DD-PBE0 on HSE06 geometries gives the Si_Zr–Ti_Zr pair in monoclinic zirconium dioxide in P2₁/c, No. 14 (charge +1, spin 1/2, about C1 symmetry, nucleus: Zr with 7 O at 2.02 to 2.46 Å, 2.12 Å from the atom with the most spin) (remark: a lower, rearranged state exists; the isotropic part lacks core polarization) an axial ⁹¹Zr hyperfine coupling b (A∥ = a + 2b) of 0.67 MHz.